## Ba2SrCa (space group Cmmm)
OFR2 results
electronic density of states near the Fermi level (within about 0.2 eV): 1.313 states/eV per atom

## NbRuIrCo (space group Pmmm), +1.6% biaxial strain in the (001) plane, other dimensions held
PBEsol results
electronic density of states near the Fermi level (within about 0.2 eV): 0.861 states/eV per atom
average Fermi velocity: 4.029 10⁵ m/s
E(ε) − E(0): 13.97 meV/atom
average in-plane stress (tensile positive): 9.852 GPa

## Ti5Cu (space group P4/mmm)
PBEsol results
electronic density of states near the Fermi level (within about 0.2 eV): 1.193 states/eV per atom
Voigt–Reuss–Hill shear modulus: 48.65 GPa
Hill-averaged Young's modulus: 128.9 GPa
c11: 193.3 GPa
c12: 66.17 GPa
c13: 107.4 GPa

## Ti2PdZn (space group I4/mmm)
PBEsol results
electronic density of states near the Fermi level (within about 0.2 eV): 1.100 states/eV per atom
average Fermi velocity: 3.798 10⁵ m/s
Voigt–Reuss–Hill shear modulus: 39.60 GPa
Hill-averaged Young's modulus: 108.7 GPa
c11: 159.2 GPa
c12: 124.1 GPa

## TaGe (space group Cmcm)
r²SCAN+SOC results
electronic density of states near the Fermi level (within about 0.2 eV): 0.576 states/eV per atom

## SnGe4Pb (space group P3m1)
r2SCAN results
electronic density of states near the Fermi level (within about 0.2 eV): 0.095 states/eV per atom

## NbWMo4 (space group P3m1)
optB86b-vdW results
electronic density of states near the Fermi level (within about 0.2 eV): 0.496 states/eV per atom

## In2SbSe (space group P4/mmm)
r2SCAN results
electronic density of states near the Fermi level (within about 0.2 eV): 0.305 states/eV per atom

## BaZn3In (space group I4mm)
PBEsol results
electronic density of states near the Fermi level (within about 0.2 eV): 0.614 states/eV per atom

## InGa3BBi5 (space group R3m), on the lattice of InGa3BSb5
HSE03 results
electronic density of states near the Fermi level (within about 0.2 eV): 0.075 states/eV per atom

## Mg2Ru3In (space group Cmmm)
HSE06 results
electronic density of states near the Fermi level (within about 0.2 eV): 0.721 states/eV per atom

## La2PtAl3 (space group R-3m), at 1 GPa
WC results
electronic density of states near the Fermi level (within about 0.2 eV): 0.548 states/eV per atom